{"formula": "(110) face of InAs with no adsorbed species", "case": "recoil ejection of In from the surface, kick along the outward normal to the In atom, which has 3 In-As bonds to the surface and lies 0.72 Å below the highest atom, 1.57 nm² cell at 0 K, one trajectory after a recoil of 6.49 eV", "xc": "r²SCAN molecular dynamics", "force pulling the In back (at 139.29 fs) [eV/Å]": 0.91, "force pulling the In back (at 162.51 fs) [eV/Å]": 0.84, "force pulling the In back (at 193.27 fs) [eV/Å]": 0.73, "force pulling the In back (at 227.64 fs) [eV/Å]": 0.34}